Computed values

Task: estimate the r²SCAN on HSE06 geometries result for the F_{O}-N_{O} complex in monoclinic hafnium oxide [No. 14] (charge -1, spin 1/2, on the O site with 4 Hf at a mean 2.20 Å and the O site with 3 Hf at a mean 2.08 Å, about C1 symmetry, nucleus: Hf with 7 O at 2.04 to 2.24 Å, 3.53 Å from the atom with the most spin).
Answer: Voronoi spin population of the atom 0.013 electrons